First-principles data

r2SCAN+rVV10 predicts that trigonal barium magnesium cadmium chloride (BaMgCdCl6) (#163) has a field gradient Vzz (Ba) of -2.48 ×10²¹ V/m², a field gradient's asymmetry (Ba) of 0.00, a quadrupole coupling size (Ba) of 14.1 MHz, a highest NQR line (Ba) of 7.07 MHz, a field gradient Vzz (Mg) of -0.072 ×10²¹ V/m² and a field gradient's asymmetry (Mg) of 0.00.
DFT (r2SCAN) predicts that monoclinic Co-Sn-Bi compound CoSn4Bi (#15) has a field gradient Vzz (Co) of 0.92 ×10²¹ V/m², a field gradient's asymmetry (Co) of 0.51, a quadrupole coupling size (Co) of 9.34 MHz, a highest NQR line (Co) of 1.95 MHz, a field gradient Vzz (Bi) of 31.8 ×10²¹ V/m² and a field gradient's asymmetry (Bi) of 0.40.
DFT (r2SCAN) predicts that orthorhombic K2SbCl3F2 (#19) has a field gradient Vzz (Sb) of -22.6 ×10²¹ V/m², a field gradient's asymmetry (Sb) of 0.17, a quadrupole coupling size (Sb) of 296 MHz and a highest NQR line (Sb) of 88.4 MHz.
DFT (r2SCAN) predicts that tetragonal niobium gallium silicide (Nb5GaSi2) (#140) has a field gradient Vzz (Ga) of 1.75 ×10²¹ V/m², a field gradient's asymmetry (Ga) of 0.00, a quadrupole coupling size (Ga) of 7.24 MHz, a highest NQR line (Ga) of 3.62 MHz, a field gradient Vzz (Si) of 2.26 ×10²¹ V/m² and a field gradient's asymmetry (Si) of 0.36.